First-principles data

Within ωB97M-V//r²SCAN+rVV10, the reaction N-H* + HfI4 → N-HfI3* + HI on NH2/NH-terminated amorphous Si3N4 (4.3 NH2/nm², 4.3 NH/nm²) (1.16 nm² of surface per supercell) (remark: not checked against measurements; its edge-sharing tetrahedra may be unusually reactive; one patch of a glass that a learned potential made; other bonds change too; the slab has a lower form) is found to have a ΔE_rxn (separated reactants → separated products) of -1.33 eV.

the reaction cyclo[CH(Si)CHCHCHCH]* → (Cp)* + Si* on Si-terminated CoSi2(111) was studied in rev-vdW-DF2 (remark: not checked against measurements), where its reaction energy with each species adsorbed separately equals 0.22 eV.

Within r²SCAN+rVV10, the reaction Ru(dmpd)2 → Ru(dmpd)* + dmpd* (with further changes of bonds; Ru(dmpd)2 = bis(2,4-dimethylpentadienyl)ruthenium) on bare TiSi2 (C54) (001) (1.57 nm² of surface per supercell) (remark: not checked against measurements; other bonds change too; the slab has a lower form) is found to have a ΔE_rxn (separated reactants → adsorbed products, surface annealed) of -3.52 eV.

the reaction Cu(acac)2* + O* → Cu(acac)* + CH3C(O)2CHC(CH3)O* on Cu(111) (acac: acetylacetonate) was studied in rev-vdW-DF2 (remark: this method puts whole depositions too far uphill), where its reaction energy with each species adsorbed separately equals 0.25 eV.

The reaction SiHCl(g) → SiHCl* (addition to dangling bonds; the Si atom bridges the two sites) at the two atoms of one dimer (bare Ge and bare Ge) on H-terminated Si(001)-(2×1) except at the reaction site (slab model with a 2.36 nm² lateral cell) was studied in ωB97M-V//r²SCAN+rVV10 (remark: not checked against measurements; other bonds change too), where its ΔE_rxn from the separated reactants to the product equals -1.87 eV.

Within rev-vdW-DF2, the reaction Sc(CH3C(CH2)CH3)Cp2* → ScCp2* + CH3C(CH2)CH3* on Al/Sc-terminated Al3Sc(111) (remark: this method puts whole depositions too far uphill) is found to have a reaction energy with each species adsorbed separately of -0.62 eV.

CH2C(C)CHCHC* dissociation into CHCHC* + CH2CC* on ScSi(010) with a mixed Sc/Si termination (c < a < b) was studied in optB88-vdW//rev-vdW-DF2 (remark: not checked against measurements), where its reaction energy with each species adsorbed separately equals 0.30 eV.

Within rev-vdW-DF2//r²SCAN+rVV10, the reaction SiMe3(NMe2) → C5H14NSi* + H* (by C-H scission; SiMe3(NMe2) = (dimethylamino)trimethylsilane) on bare W(110) slab (1.13 nm² of surface per supercell) (remark: not checked against measurements) is found to have a ΔE_rxn (separated reactants → adsorbed products, surface annealed) of -2.16 eV.

the reaction OH* → H* + O* on Si-terminated ZrSi2(021) (axes c < a < b) was studied in r²SCAN+rVV10//rev-vdW-DF2 (remark: not checked against measurements), where its reaction energy with each species adsorbed separately equals -0.55 eV.

Within optB88-vdW//rev-vdW-DF2, the rearrangement of Ti(NH)Cl2* into Ti(HCl)NCl* on the N/Ti termination of TiN(100) (remark: this method puts whole depositions too far uphill) is found to have a reaction energy with each species adsorbed separately of 2.87 eV.

Within rev-vdW-DF2, the reaction SiI2CH2CHCH2* → CH2CHCH2* + SiI2* on Ni/Si-terminated NiSi(111) (remark: not checked against measurements; the surface itself rearranges; a bond is so stretched that an adsorbate may be little more than its pieces) is found to have a reaction energy with each species adsorbed separately of -0.47 eV.

Within RPBE//rev-vdW-DF2, the reaction Si2H6* → 2 SiH3* on Si-terminated tetragonal MoSi2(112) precovered with 12.1 O per nm² (slab area 1.24 × 10⁻¹⁴ cm² per cell) (remark: not checked against measurements; the surface itself rearranges; the layer has a lower arrangement that the search missed; may include a further rebuilding of the surface) is found to have a reaction energy with each species adsorbed separately of 0.62 eV.

Within rev-vdW-DF2, c-[C(CH3)(O)CHCHCHCH]* → CH3C(O)CHCHCHCH* on Rh(211) (remark: not checked against measurements) is found to have a reaction energy with each species adsorbed separately of -0.34 eV.

Within r²SCAN+rVV10//rev-vdW-DF2, the reaction cymene* → cyclo[C(C(CH3)2)CHCHC(CH3)CHCH]* + H* on Ru(0001) (cymene: p-cymene) (remark: not checked against measurements) is found to have a reaction energy with each species adsorbed separately of -0.73 eV.

The reaction O-SiMe2(NMe2)* + O → O-SiMe2(NMeCH2)* + OH (hydrogen abstraction by a radical; following O-H* + SiMe2(NMe2)2 → O-SiMe2(NMe2)* + HNMe2; the grafted Si is bonded to one O of the surface) on hydroxylated α-cristobalite SiO2(101) with 4.9 single silanols per nm² (slab model with a 1.63 nm² lateral cell) was studied in rev-vdW-DF2//r²SCAN+rVV10 (remark: not checked against measurements), where its ΔE_rxn from the separated reactants to the separated products equals -0.57 eV.

the SiCl2CH2CHCH2* → SiClCH2CHCH2* + Cl* step on the Si-terminated PtSi(011) slab (axes b < a < c) was studied in rev-vdW-DF2 (remark: not checked against measurements), where its reaction energy with each species adsorbed separately equals -0.49 eV.